Pb2STe in R-3m, neutral Pb-on-S antisite, 32-atom cell, from the pure elements
functional: LAK
remark: doubtful: it includes the strain energy of another functional's geometry
defect formation energy: 3.77 eV

tetragonal Sr2Au4ZnGe3 (strontium gold zinc germanide) in P-4m2, tetragonal, neutral germanium interstitial, 30-atom cell, chemical potentials of the pure elements
functional: HSE06
remark: doubtful: it includes the strain energy of another functional's geometry
defect formation energy: 2.10 eV

H4CuBO4Cl in P4/n, neutral Cu vacancy, 44-atom cell, from the pure elements
functional: r2SCAN
defect formation energy: 3.90 eV

trigonal Hg2 S5 Se1 Zn4 in P3m1, trigonal, neutral zinc vacancy (site 2 of 4), 36-atom cell, chemical potentials of the pure elements
functional: PBEsol
defect formation energy: 3.06 eV

trigonal MgIrP (magnesium iridium phosphide) in P31m, trigonal, neutral oxygen in an interstitial position, 27-atom cell, chemical potentials of the pure elements
functional: MACE-MPA-0 (machine-learned potential)
defect formation energy: -0.12 eV

monoclinic In2MnZr2S6 (indium manganese zirconium sulfide) in C2/m, monoclinic, neutral copper in an interstitial position, 33-atom cell, chemical potentials of the pure elements
functional: PET-OMat-S (machine-learned potential)
remark: not the ground state
defect formation energy: 0.67 eV

trigonal Y-Pt-Pd-Ga compound Y2Pt3PdGa2 in P3m1, trigonal, neutral yttrium antisite on the platinum site (next to 3 Ga, 1 Pd, 3 Pt and 4 Y), 32-atom cell, chemical potentials of the pure elements
functional: HSE06
remark: doubtful: it includes the strain energy of another functional's geometry
defect formation energy: 2.53 eV

monoclinic Sc4InAl2N7 (scandium indium aluminum nitride) in Cm, monoclinic, neutral indium antisite on the aluminum site (site 2 of 2), 42-atom cell, chemical potentials of the pure elements
functional: optB88-vdW
remark: doubtful: it includes the strain energy of another functional's geometry
defect formation energy: 3.51 eV

orthorhombic V2ReMoS8 (vanadium rhenium molybdenum sulfide) in Pmm2, orthorhombic, neutral hydrogen in an interstitial position, 24-atom cell, chemical potentials of the pure elements
functional: r2SCAN+rVV10
defect formation energy: 0.04 eV

tetragonal Hf-In compound Hf5In in P4/mmm, tetragonal, neutral helium in an interstitial position, 24-atom supercell, In-rich conditions
functional: PET-OMat-S (machine-learned potential)
defect formation energy: 1.10 eV

CaMg2PAs in P3m1, neutral As interstitial, 30-atom cell, from the pure elements
functional: r2SCAN
defect formation energy: 3.06 eV

rhombohedral As1 O3 Sc1 in R3m, rhombohedral, neutral neon in an interstitial position, 35-atom cell, chemical potentials of the pure elements
functional: r2SCAN
defect formation energy: 0.74 eV

Pb3S2Se in P4/mmm, neutral Se vacancy, 24-atom cell, from the pure elements
functional: PET-OMAD-S (machine-learned potential)
defect formation energy: 1.82 eV

Pb5SSe3Te in I4mm, neutral H interstitial, 30-atom cell, from the pure elements
functional: r2SCAN+rVV10
defect formation energy: 1.93 eV

orthorhombic Ga2 Ge1 Na2 S6 in Fdd2, orthorhombic, neutral sulfur vacancy (site 3 of 3), 44-atom cell, chemical potentials of the pure elements
functional: HSE06
defect formation energy: 1.75 eV

triclinic Cd1 Ga2 Se2 Te2 in P1, triclinic, neutral fluorine in an interstitial position, 35-atom cell, chemical potentials of the pure elements
functional: r2SCAN
defect formation energy: -1.66 eV